At the r²SCAN+rVV10 level, ScGa2CrSe6 (R-3m, No. 166) shows a density of 5.23 g/cm³, an energy above competing phases of 121 meV/atom, a cohesive energy of 3.96 eV/atom and a states at Fermi level of 0.35 per eV per atom.
According to r2SCAN, InWO4 (C2/m, No. 12) has a density of 8.41 g/cm³ and a cohesive energy of 5.68 eV/atom.